formula, symmetry, system, method, remark, electron effective mass m* [m_0]
AgIn₄AlSe₈, "P-42m, #111", -, DFT (LDA), doubtful: the gap is so narrow that the bands may be inverted, 0.08
LuHfTaO₆, "P4₂nm, #102", -, r2SCAN+D3(BJ)-ATM, -, 1.68
Sc₅AgSe₈, "F-43m, #216", -, r2SCAN+D3(BJ)-ATM, -, 0.63
CaZn₂As₂, "P-3m1, #164", "-3% biaxial strain in the (0001) plane, other dimensions held", DFT-PBEsol, -, 0.30
ZrSn₂S₄Se₂, "Cm, #8", -, DFT (LDA), -, 0.63
barium metaniobate, "Pbam, #55", -, DFT-PBEsol, -, 0.92
Bi₂InTe₄Cl, "C2/m, #12", -, MS-PBEl, -, 0.22
LiMg₂AlO₄, "I-42m, #121", -, r2SCAN+D3(BJ)-ATM, -, 0.41
In₂Al₃As₃Sb₂, "Imm2, #44", -, MS2, -, 0.09
AgLaF4, P4/mmm, -, PBEsol+D3(BJ), -, 0.52
Hf₂Pt₂GeSn, "R3m, #160", -, DFT-r2SCAN, -, 0.86
Cs₃La₃Te₂S₄, "P1, #1", -, DFT-r2SCAN, doubtful, 0.75
CsHI₂, "C2/c, #15", -, DFT (LDA), -, 0.35
zinc metastannate, "Amm2, #38", -, DFT-r2SCAN, -, 0.26
Ce₂N₂S, "P-3m1, #164", -, WC, -, 2.87
Sc₂ZnSiO₆, "R3, #146", -, DFT-r2SCAN, -, 0.57
KY₂NbO₆, "C2/m, #12", -, r2SCAN+rVV10+SOC, doubtful, 3.54
ScAlO3, R3c, -, MVS, doubtful, 2.81
ordered ZnSe₀.₂₅Te₀.₇₅, "R3m, #160", -, DFT (LDA), -, 0.07
Rb₂YbCl₄, "I4/mmm, #139", -, DFT-PBEsol, -, 0.41
SnPb₃S₂Se₂, "Cm, #8", -, DFT-r2SCAN, doubtful, 0.24
BAl₂P₂As, "I-4m2, #119", -, mTASK, doubtful, 0.34
CsAg₂I₃, "Immm, #71", -, MS1, -, 0.28
BaSn₂S₃, "I4/mmm, #139", -, LDA (VWN), -, 0.14
BaSr₂CaO₄, "P4/mmm, #123", -, AM05, -, 0.53
NaRhS2, P-3m1, -, TASK, doubtful, 0.49
Cs2LiAlCl6, Fm-3m, -, DFT (LDA), -, 0.48
BaTaBiO₆, "P312, #149", -, PBEsol+U, -, 0.47
Ca₃Sn₂PbSe₆, "C2/m, #12", -, DFT-r2SCAN, doubtful: the gap is so narrow that the bands may be inverted, 0.08
Rb₂CaCd₂O₄, "C2/m, #12", -, DFT (LDA), -, 0.39
Be2Ge2P3Sb, C2, -, DFT-HSE06, -, 0.32
CsAuMgTe2, Cmme, -, r2SCAN+rVV10, -, 0.37